Calculated properties

| formula | symmetry | case | method | remark | result |
|---|---|---|---|---|---|
| monoclinic C12H28NiP2Se4 | P21/c | at 1.5 GPa | r2SCAN+rVV10 | - | distance from phosphorus to the furthest atom in its first coordination sphere 1.830 angstrom; ΔV/V -9.694 % |
| orthorhombic NbVNi4 | Pmmn | - | r²SCAN | - | DOS within ~0.4 eV of EF 0.796 states/eV per atom |
| cubic Mn4Ir3PtSn4 | P-43m | spins up-up-down-down | HSE06 | doubtful | E − E(FM start) -73.35 meV per Mn atom |
| monoclinic CoTeBr | P21/m | - | SCAN | doubtful: it includes the strain energy of another functional's geometry | enthalpy of formation -0.43 eV/atom |